Computed values

At the rev-vdW-DF2 level, the reaction SiH3Cl* → SiH2Cl* + H* on Si-terminated PtSi(011) (axes b < a < c) (remark: not checked against measurements) shows a reaction energy with each species adsorbed separately of -1.31 eV. According to r2SCAN, the Σ27 (552)[1-10] symmetric tilt grain boundary in CsCl-type NiAl has a largest interstitial void radius, measured to the nearest nucleus of 2.13 Å. At the PBEsol level, Pt2/MoS2 monolayer, freestanding, with 1 in 16 top S atoms vacant (lowest form found, unreacted with the surface) (remark: the same calculation in r2SCAN+rVV10 missed its lab check; a much lower form may have been missed; the program warned about an electronic state; the flat form isn't level) shows an energy released per atom on forming the adsorbed cluster from free gas-phase atoms (positive if exothermic) of 4.96 eV. At the HISS level, normal O site near the interface of an amorphous Al2O3 film on amorphous InGaZn4O7 (6.7 Å into the amorphous InGaZn4O7 from interface 2, total charge +1, reaction: O-H → H on another O, sought towards the channel's middle) (remark: one path at one site in one model; the products have a lower arrangement; not checked against measurements) shows a reverse barrier of 0.54 eV and a reaction energy, ΔE of 0.17 eV. At the PBE0-D3(BJ)//ωB97X-D3(BJ) level, the gas-phase dissociative ionization e⁻ + InH2Cl → InHCl⁺ + H + 2 e⁻ (remark: not checked against measurements) shows a minimum energy thermochemically required for the reaction at 0 K of 10.20 eV. At the optB88-vdW//r2SCAN+rVV10 level, RuO4 adsorbed on a full inhibitor layer of (dimethylamino)dimethyl(octyl)silane (bound by SiMe2(nOct)(NMe2) + H* → SiC10H23* + C2H7N; 0.7 per nm²) on SiOCH model surface of methylated a-SiO2 (2.8 Si-CH3/nm², 1.4 OH/nm²) (1.45 nm² cell) (remark: not checked against measurements; one patch of a glass that a learned potential made; the slab may have a lower form) shows an adsorption energy for molecular (undissociated) adsorption, negative if favorable of -0.51 eV. At the ωB97M-V//ωB97X-D3(BJ) level, Cl loss from GeCl3(NCO)⁺ to give GeCl2(NCO)⁺ in the gas phase (remark: not checked against measurements) shows a dissociation energy at 0 K of 1.18 eV. According to r2SCAN+rVV10, homoepitaxial Co cluster of 4 atoms on Co(0001) (lowest form found, unreacted with the surface) (remark: this method missed its lab check; the reference is hcp Co, though this method puts fcc lower) has an E_f/atom, referenced to the bulk metal of 0.68 eV. According to r2SCAN, an O atom (bonded to 3 In and 1 Zn at 2.07 to 2.36 Å) in amorphous In-Ga-Zn oxide (In:Ga:Zn = 3:1:2) (defect-free, quenched sample 5) (remark: such values missed their lab check; a learned potential made the glass) has an electric quadrupole coupling constant C_Q of the O-17 nucleus of -3.08 MHz and an asymmetry η_Q of the quadrupole coupling tensor of 0.45. According to transition-state theory on ωB97M(2)//PBE0-D3(BJ) with Lindemann falloff, the gas-phase reaction SiI3OCH3 → SiHI3 + HCHO (remark: the same calculation in ωB97M-V missed its lab check on main-group rates) has a common logarithm of the gas-phase rate coefficient in s⁻¹ at 300 °C, N2 pressure 100 Pa of -17.1. According to rev-vdW-DF2, adsorbed 1,3-C6H8 (cyclohexadiene) on Mo(111) (chd: 1,3-cyclohexadiene) has a ΔE_ZPE upon adsorption of -0.07 eV, a q_Bader(ads) of -0.88 e, an adsorption-induced work function shift Δφ for a surface area of 1.2 nm² per adsorbate of -0.53 eV and a top harmonic vibrational frequency of the adsorbed species of 3059 cm^-1. At the RPBE//r2SCAN+rVV10 level, the reaction CH3* + H* → CH4(g) (recombinative desorption) at two neighbouring top atoms (Ga-CH3 and Ga-H) on otherwise hydrogen-passivated GaN(0001) with an in-plane strain of +1.5% (H on three top atoms in four, 1.08 nm² cell) (remark: r2SCAN+rVV10 missed its lab check on barriers) shows a barrier height of 2.37 eV and a reverse activation energy from the adsorbed products of 0.78 eV.